Simulation summary

We ran DFT (PBE) on a (1 1 0)-oriented surface of rock-salt tin monotelluride (11.3 Å slab) and found that its surface energy is 0.32 J m-2.
We ran DFT (PBEsol) on a neutral Se-on-Te antisite in a sheet of Bi2Se2Te (35-atom cell) and found that its electron affinity is 4.99 eV.
When ZrTi₅N₆ in C2/m is calculated with r2SCAN+rVV10, the cell volume per atom is 9.9 Å³/atom.
We ran optB88-vdW on AgSb2AlSe5 in P3m1 (remark: doubtful: it includes the strain energy of another functional's geometry) and found that its formation energy from the elements is -0.34 eV atom⁻¹.
When a (112̄0)-oriented surface of ordered Ga₀.₄Al₀.₆P₀.₈As₀.₂ in R3m (5.8 Å slab) is calculated with PET-OMAD-S (machine-learned potential), the surface energy is 0.95 J m-2.
We ran DFT (r2SCAN) on the (001) surface of orthorhombic NiGe in Pnma (11.5 Å film) and found that its density of electronic states g(E) within roughly 0.2 eV on either side of the Fermi level is 0.426 states/eV per atom.
When a film with its surfaces parallel to the (001) planes of nickel hydride (NiH) (thickness ~9 Å, Co replacing the outermost Ni atoms) is calculated with DFT (PBE), the z_max − z_min of the atomic positions is 8.024 Å and the first-neighbor distance from a substitutional site to the film's host atoms is 1.796 Å.
We ran DFT (LDA) on a nanosheet of WSTe in R3m (3L) and found that its energy of cleavage is 0.54 J m-2.